Calculated properties

## NiWO₄ (nickel tungsten oxide) (space group P2/c, No. 13), (100) biaxial strain, ε = -1.5%
HSE results
remark: not the ground state
longest distance from W to its first shell of neighbours: 2.105 Å
strain normal to the (100) plane: 1.545 %

## WAs₂ (tungsten diarsenide) (space group C2/m, No. 12), uniaxially strained by +3% along [010]
r²SCAN results
longest distance from W to its first shell of neighbours: 3.449 Å
mean transverse strain: -0.688 %